1. MgCdZn₅O₇ [R3m], neutral Cd-on-Zn antisite (Cd_{Zn}) (site 3 of 5), 42 atoms/cell: hybrid DFT (HSE06) mean outward shift of the defect site's first shell of neighbours 0.170 Å, largest shift of a host atom 0.175 Å
2. Al₅N₄As [Cm], neutral missing Al atom (V_{Al}) (next to 4 N), 30 atoms/cell: DFT (r2SCAN) mean outward shift of the defect site's first shell of neighbours 0.322 Å, largest shift of a host atom 0.481 Å